We ran TM on the point defect Vac$_\text{Sc}$ (q = 0) (site 2 of 2) in Sc$_{3}$S$_{4}$ (#139) (Sc-rich limit, 35-atom supercell) (remark: doubtful: it includes the strain energy of another functional's geometry) and found that its E$_{f}$ is 3.28 eV.
When a neutral Ge vacancy in CrNiGe (Cmcm) (24-atom cell) is calculated with r2SCAN, the DOS within ~0.4 eV of E$_{F}$ is 0.392 states/eV per atom, the total spin magnetic moment of the cell is 0.000 μ_B and the maximum local spin moment is 3.319 μ_B.
When the (11-20) surface of CrRh3 (P-6m2) (5.3 Å film) is calculated with r2SCAN+rVV10, the electron work function is 4.65 eV.
When BaSrPtZn (#160) is calculated with r2SCAN, the DOS within ~0.4 eV of E$_{F}$ is 0.699 states/eV per atom.
We ran r2SCAN+rVV10 on a lithium monophosphide(010) slab (#14) (7.4 Å thick layer) and found that its electron work function is 4.39 eV.
When a Cs$_{2}$ReFBr$_{5}$(100) slab (#107) (7.5 Å thick layer) is calculated with HISS (remark: not the ground state), the electron affinity (EA) is 3.53 eV.
We ran N12 on the point defect Nb$_\text{Co}$ in L12 VCo$_{3}$ (site fraction 1/24) and found that its ΔE$_{sub}$ is 1.07 eV.
When a Zr$_{5}$TiC$_{6}$(100) slab (#12) (13.8 Å thick layer) is calculated with HISS, the electron work function is 4.16 eV.
When In2Al2PAs3 (Amm2) is calculated with r2SCAN, the lattice parameter a is 4.115 Å, the cell length b is 8.262 Å and the c-axis lattice parameter is 11.69 Å.
We ran SevenNet-l3i5 (machine-learned potential) on YTiCu$_{5}$Pd (#25) and found that its arithmetic mean of the Voigt and Reuss shear moduli is 31.40 GPa, its polycrystalline Young's modulus (Hill) is 86.20 GPa, its frequency of the highest optical mode at Γ in the computed cell is 239.8 cm-1, its excess enthalpy over a mechanical mixture of Pmm2 YTiPd$_{6}$ and Pmm2 YTiCu$_{6}$ is -39.50 meV atom⁻¹, its ν (Hill average) is 0.373 and its polycrystalline P-wave velocity is 4.474 km s⁻¹.
We ran HSE06+D3 on an ultrathin sheet of AuPS$_{2}$ (#6) (1-layer slab) and found that its cleaving energy is 0.26 J m-2.
We ran HSE06 on ordered Cs$_{2}$S$_{0.5}$Se$_{0.5}$ (#166) and found that its calculated width of the largest electronic gap close to E$_{F}$ is 2.705 eV and its calculated energy gap between occupied and unoccupied states is 2.705 eV.
When CaMg$_{4}$NbO$_{6}$ (#12) is calculated with SevenNet-0 (machine-learned potential), the formation energy per atom is -2.39 eV per atom.
When the point defect P$_\text{S}$ (site 3 of 6) in Bi$_{3}$InS$_{6}$ (#8) (site fraction 1/18) is calculated with PET-MAD-S 1.6+D3(BJ) (machine-learned potential), the ΔE$_{sub}$ is 1.71 eV.
When the point defect Vac$_\text{C}$ (q = 0) (site 1 of 5) in Si$_{7}$C$_{5}$ (#6) (Si-rich limit, 48-atom supercell) is calculated with vdW-DF3-opt2 (remark: doubtful: it includes the strain energy of another functional's geometry), the E$_{f}$ is 1.82 eV.
We ran r2SCAN on the point defect Pd$_\text{Ag}$ (site 1 of 5) in Au$_{3}$Ag$_{12}$Cu (#123) (site fraction 1/24) and found that its ΔE$_{sub}$ is -0.33 eV.
We ran PBEsol+DMFT on a Sc$_{5}$TiIn$_{6}$(001) slab (#71) (13.3 Å thick layer) and found that its largest long-lived d-shell local moment in the paramagnetic state is 1.248 μ_B and its instantaneous d-shell moment (maximum over sites) is 1.925 μ_B.
We ran SCAN+rVV10 on the point defect Cl$_\text{C}$ (site 4 of 4) in Ta$_{2}$TiC$_{3}$ (#164) (site fraction 1/24) (remark: doubtful: it includes the strain energy of another functional's geometry) and found that its ΔE$_{sub}$ is 2.75 eV.
When a ScZnIn$_{2}$(001) slab (#63) (5.0 Å thick layer) is calculated with mBEEF (remark: doubtful: it includes the strain energy of another functional's geometry), the surface energy is 0.71 J m-2.
We ran r2SCAN+D3(BJ)+SOC on the point defect Au$_\text{Pt}$ (site 1 of 4) in RuPt$_{9}$Pd$_{2}$ (#123) (site fraction 1/18) and found that its ΔE$_{sub}$ is 0.57 eV.
We ran HISS+SOC on a MgSbSe$_{2}$Br(010) slab (#12) (7.9 Å thick layer) and found that its electron affinity (EA) is 3.84 eV.
When Zn$_{3}$HgS$_{2}$Se$_{2}$ (#5) is calculated with PBEsol, the calculated energy band gap is 0.87 eV.
We ran LDA on Mn substituting for Ru (site 3 of 3) in Ru5NiAl6 (P4/mmm) (1 in 20) and found that its DOS within ~0.4 eV of E$_{F}$ is 0.627 states/eV per atom, its spin polarization ratio near the Fermi energy is -4.86 %, its total spin magnetic moment of the cell is 3.075 μ_B and its maximum local spin moment is 2.590 μ_B.
When I substituting for S (site 1 of 2) in Zn3S2Te (P3m1) (25% I) is calculated with r2SCAN, the total spin magnetic moment of the cell is 0.968 μ_B and the maximum local spin moment is 0.244 μ_B.